DFT results

With GGA-PBEsol, we obtain for Ba4Pb2BiAsSb2 in Pm, No. 6 (on the lattice of Ba4Hg2BiAsSb2) (remark: without LO-TO splitting) a highest zone-center phonon frequency of 156 cm-1.

With r²SCAN, we obtain for Al4NP2Bi in P-4m2 (on the lattice of Al4NP2Sb) a lowest optical phonon at the zone centre (negative if imaginary) of 47.86 cm⁻¹.

Calculations on CdGe2I6 in C2/m, No. 12 with rVV10 yield a bulk modulus of 20 GPa.

With PET-OMAD-S (machine-learned potential), we obtain for Te5Se in P1, No. 1 a bulk modulus of 27 GPa.

Calculations on SrBiPO6 in P312, No. 149 (on the lattice of BaBiPO6) with GGA-PBEsol yield a lowest optical phonon at the zone centre (negative if imaginary) of 86.86 cm⁻¹, a mean electronic relative permittivity of 4.368 and a long-wavelength refractive index (mean over directions) of 2.090.

Calculations on AuAg2Zn in P4/mmm, No. 123 with GGA-PBEsol yield a lowest optical phonon at the zone centre (negative if imaginary) of 88.55 cm⁻¹.

Calculations on GaAl4N2As3 in R3m with r²SCAN yield a density of states within about 0.2 eV of the Fermi level of 0.039 states/eV per atom.

Calculations on Sr2CaRuSe6 in I4/m with r²SCAN yield a formation energy of -1.3 eV/atom.

With SevenNet-0 (machine-learned potential), we obtain for ScPdCoGa in F-43m, No. 216 (remark: not the ground state) an elastic constant C11 of 126.0 GPa, an elastic constant C12 of 133.7 GPa and an elastic constant C44 of 24.85 GPa.

Calculations on CsZn4BiAs2 in P4/mmm (-2% uniaxial strain along [001]) with HSE yield a lowest optical phonon at the zone centre (negative if imaginary) of -46.90 cm⁻¹.

With SOGGA, we obtain for Ca4Te3O in Pm-3m, No. 221 (remark: doubtful: the cell and its end members may not have kept one structure) an energy of mixing from CaO and CaTe in the Fm-3m structure of 411.0 meV/atom.

With GGA-PBEsol, we obtain for Sr2ScO3Cl in P4/nmm, No. 129 (-1.5% uniaxial strain along [110]) a computed band gap of 3.9 eV.